Computed values

(010)-oriented Ge1 O8 Si3 surface (space group Cmmm), 9.1 Å film by DFT (PBE) => ionization potential 7.55 eV
wolframite InTaO4 (space group P2/c) by HSE06@PBE => calculated smallest direct gap 5.664 eV
Al1 Au1 Ga1 (space group I-4m2), In_Ga, under +4.5% of biaxial strain in the (001) plane, 1 in 8 by SCAN (remark: doubtful: it includes the strain energy of another functional's geometry) => substitution energy 0.13 eV
(100)-oriented α-Pt2Si surface, 9.8 Å film by DFT (PBE) (remark: doubtful) => density of states within about 0.2 eV of the Fermi level 0.430 states/eV per atom